Cu3O6Se (Cmc21, orthorhombic) was studied in DFT-HSE06, where its largest sphere-integrated Cu moment magnitude equals 0.62 μB. Within DFT-HSE06, Ag3AuF8 (C222, orthorhombic) is found to have a largest sphere-integrated Ag moment magnitude of 0.43 μB and a largest sphere-integrated F moment magnitude of 0.15 μB.